{"formula": "Y3Mg3CuZnAl", "sg": "P-6", "xc": "DFT-r2SCAN", "elastic shear modulus [GPa]": 32.0, "elastic modulus [GPa]": 81.6, "Poisson's ratio": 0.28, "density ρ [g/cm^3]": 4.05, "bulk modulus B [GPa]": 61.0, "universal elastic anisotropy index": 3.5}
{"formula": "Pd₂CuAg₆", "sg": "C2/m", "xc": "DFT-r2SCAN", "second-order elastic constant C46 [GPa]": 1.1}
{"formula": "MnGaTeO6", "sg": "C2/c", "xc": "r²SCAN+U", "V/N [A^3/atom]": 10.7}
{"formula": "KAuPSe2S", "sg": "C2/m", "xc": "r²SCAN+rVV10", "3p orbital population per K atom (occupied states)": 6.0, "K 3p-band center vs. VBM (occupied states) [eV]": -13.51, "5d orbital population per Au atom (occupied states)": 9.6, "Au 5d-band center vs. VBM (occupied states) [eV]": -3.23, "3p orbital population per P atom (occupied states)": 3.0, "4p orbital population per Se atom (occupied states)": 4.5}
{"formula": "Ca₂Pt₄Al₃Si", "sg": "P4̄m2", "xc": "DFT-r2SCAN", "interband part of Im ε(ω) at a photon energy of 3 eV": 8.6, "interband part of Im ε(ω) at a photon energy of 5 eV": 6.4}
{"formula": "Ca₂AuSn", "sg": "P4/mmm", "xc": "DFT-r2SCAN", "5d orbital population per Au atom (occupied states)": 9.8, "barycentre of the filled part of the Au 5d band referenced to the Fermi energy [eV]": -4.69, "5s orbital population per Sn atom (occupied states)": 1.7, "barycentre of the filled part of the Sn 5s band referenced to the Fermi energy [eV]": -7.03, "5p orbital population per Sn atom (occupied states)": 3.5, "barycentre of the filled part of the Sn 5p band referenced to the Fermi energy [eV]": -1.86}
{"formula": "CoBO₃", "sg": "P1̄", "xc": "DFT-HSE06", "largest absolute integrated magnetization in any Co atomic sphere [μB]": 2.92, "largest absolute integrated magnetization in any O atomic sphere [μB]": 0.20}
{"formula": "YTiAl₄", "sg": "F4̄3m", "xc": "DFT-r2SCAN", "bare conduction-electron plasma energy Ep [eV]": 2.77, "lowest plasmon energy [eV]": 15.33, "percentage of solar radiation absorbed by an opaque slab [%]": 42, "visible light transmittance of a 10 nm film [%]": 15, "average interband contribution to Im(ε) in the 800–2500 nm range": 35}
{"formula": "TmPt₂Sn", "sg": "P6₃/mmc", "xc": "DFT-r2SCAN", "Bader volume averaged over Tm sites [Å³]": 14.4, "Bader volume averaged over Pt sites [Å³]": 22.8, "Bader volume averaged over Sn sites [Å³]": 18.6}
{"formula": "Th₂Al₂Se", "sg": "R3̄m", "xc": "r²SCAN+rVV10", "4p orbital population per Se atom (occupied states)": 4.3, "barycentre of the filled part of the Se 4p band referenced to the Fermi energy [eV]": -4.74}
{"formula": "VNiRhIr", "sg": "Pmmm", "xc": "DFT-r2SCAN", "orbital-resolved DOS at EF for V 3d (eV⁻¹ per V atom)": 0.75, "orbital-resolved DOS at EF for Ni 3d (eV⁻¹ per Ni atom)": 0.57, "orbital-resolved DOS at EF for Rh 4d (eV⁻¹ per Rh atom)": 0.51, "orbital-resolved DOS at EF for Ir 5d (eV⁻¹ per Ir atom)": 0.51}
{"formula": "Na₂CaPuCl₈", "sg": "P2/m", "xc": "r²SCAN+U", "6d orbital population per Pu atom (occupied states)": 2.2, "5f orbital population per Pu atom (occupied states)": 4.8, "Pu 5f-band center vs. VBM (occupied states) [eV]": -2.07, "3p orbital population per Cl atom (occupied states)": 5.5, "Cl 3p-band center vs. VBM (occupied states) [eV]": -1.55}
{"formula": "Ca3(BO3)As", "sg": "P63/mmc", "xc": "DFT-r2SCAN", "incompressibility [GPa]": 70}
{"formula": "Sr2TiPd4Sb3", "sg": "P-4m2", "xc": "DFT-r2SCAN", "N(EF) with SOC [per eV per atom]": 0.51}
{"formula": "KAg3S2", "sg": "Fd-3m", "xc": "r²SCAN shifted to the HSE06 gap", "long-wavelength refractive index": 2.38, "clamped-ion dielectric permittivity ε(∞)": 5.66, "index of refraction at 589 nm": 2.56, "photon energy at which the direct absorption coefficient reaches 1 μm⁻¹ [eV]": 2.77, "calculated absorption onset relative to the band gap [eV]": 0.44, "photon energy at which the direct absorption coefficient reaches 10 μm⁻¹ [eV]": 3.29}
{"formula": "Sr2Zn2O2TeS", "sg": "P3m1", "xc": "DFT-r2SCAN", "first-neighbor distance r(Zn–O) [Å]": 1.89, "first-neighbor distance r(Sr–O) [Å]": 2.43, "first-neighbor distance r(Zn–S) [Å]": 2.47, "first-neighbor distance r(Zn–Te) [Å]": 2.62}
{"formula": "SrLa₂Se₃", "sg": "Immm", "xc": "r²SCAN+rVV10", "unsigned quadrupole coupling constant (QCC) of La [MHz]": 3.74, "La NQR frequency ν_NQR (highest line) [MHz]": 0.746}
{"formula": "Ca3ScSe4", "sg": "Cmmm", "xc": "DFT-r2SCAN", "saturation magnetisation μ_0M_s [T]": 0.009, "Fermi-level spin polarization [%]": 9}
{"formula": "VRh₂Pt₄", "sg": "C2/m", "xc": "DFT-r2SCAN", "avg. Bader charge (V) [e]": 1.38, "avg. Bader charge (Rh) [e]": -0.10, "avg. Bader charge (Pt) [e]": -0.30}
{"formula": "C₁₅H₁₃N₃O₅", "sg": "P1̄", "xc": "r²SCAN+rVV10", "2p orbital population per N atom (occupied states)": 2.9, "N 2p-band center vs. VBM (occupied states) [eV]": -6.19}
{"formula": "NaBa₂CuO₄", "sg": "P4/mmm", "xc": "DFT-r2SCAN", "electron effective mass mn* (density of states) [m_e]": 2.4, "effective DOS Nc (T = 300 K) [cm^-3]": 9.6e+19, "energy offset of the second conduction band from the first [eV]": 3.16, "hole effective mass [m_e]": 2.1, "hole DOS mass mdh [m_e]": 2.8, "effective density of states in the valence band at 300 K [cm^-3]": 1.2e+20}
{"formula": "GeVO(PO4)", "sg": "P-1", "xc": "r²SCAN+U", "separation of the two highest valence bands in the VBM spin channel [eV]": 0.15}
{"formula": "LaNi4As2", "sg": "R-3m", "xc": "DFT-r2SCAN", "C_abs/V of a small sphere in water (400–700 nm) [μm²/μm³]": 21, "C_abs/V of a small sphere in water (700–1350 nm) [μm²/μm³]": 7.1}
{"formula": "Ac₃Ga₅SnO₁₄", "sg": "P321", "xc": "DFT-r2SCAN", "E above hull [meV atom⁻¹]": 0.0, "cohesive energy Ec [eV/atom]": 5.61, "density ρ [g/cm^3]": 7.09, "SOC-corrected formation energy [eV/atom]": -2.660}
{"formula": "Ca2Pt2In3Sn", "sg": "Cm", "xc": "DFT-r2SCAN", "interband part of Im ε(ω) at a photon energy of 3 eV": 13, "interband part of Im ε(ω) at a photon energy of 5 eV": 6.0}
{"formula": "HfTaFeCo", "sg": "F-43m", "xc": "DFT-r2SCAN", "incompressibility [GPa]": 181}
{"formula": "Sc₄PS₃", "sg": "Pm3̄m", "xc": "DFT-r2SCAN", "zz component of the P electric-field-gradient tensor in its principal axis system [×10²¹ V/m²]": 0.00, "zz component of the S electric-field-gradient tensor in its principal axis system [×10²¹ V/m²]": 0.44, "(Vxx − Vyy)/Vzz at the S site": 0.00, "unsigned quadrupole coupling constant (QCC) of S [MHz]": 0.747, "S NQR frequency ν_NQR (highest line) [MHz]": 0.373}
{"formula": "Tl3UNp2Te6", "sg": "C2/m", "xc": "r²SCAN+rVV10", "ΔEf [eV/atom]": -0.96}
{"formula": "Tl3ScF6", "sg": "Fm-3m", "xc": "r²SCAN shifted to the HSE06 gap", "long-wavelength refractive index": 1.79, "clamped-ion dielectric permittivity ε(∞)": 3.20, "index of refraction at 589 nm": 1.83, "Abbe no.": 25, "photon energy at which the direct absorption coefficient reaches 1 μm⁻¹ [eV]": 4.38, "calculated absorption onset relative to the band gap [eV]": 0.37}
{"formula": "TbAg2In", "sg": "Fm-3m", "xc": "DFT-r2SCAN", "real part of the relative permittivity at 633 nm": 1.3, "imaginary relative permittivity (2nk) at 633 nm": 22}
{"formula": "Pd₆Cu₅P", "sg": "Immm", "xc": "DFT-r2SCAN", "bare conduction-electron plasma energy Ep [eV]": 4.69, "minimum Drude plasma frequency over polarization directions [eV]": 4.23, "quasi-static Q_LSPR (−ε1/ε2) at 633 nm": 0.46, "percentage of solar radiation absorbed by an opaque slab [%]": 36, "visible light transmittance of a 10 nm film [%]": 28, "hyperbolic bandwidth [eV]": 0.00}
{"formula": "WPd₃", "sg": "Pmmn", "xc": "DFT-r2SCAN", "V/N [A^3/atom]": 14.8}